DFT results

formula; case; functional; remark; shortest O–La bond length [Å]; largest bond length d(O–La) [Å]; bond length between surface O and adsorbate Ti [Å]
hexagonal La2O3(0001) hydroxylated to 10.0 OH groups/nm²; "surface O atom (bonded to 3 La, and to Ti of the adsorbate; 1.0 Å below the adsorbate-free surface's top heavy atom) beside the adsorbed product of the step O-H* + TiCl4 → O-TiCl3* + HCl, coverage 0.83 per nm²"; r²SCAN+rVV10; "one of several forms of this termination; the surface is metastable, as it has a lower form; the product may have lower forms"; 2.51; 2.60; 1.77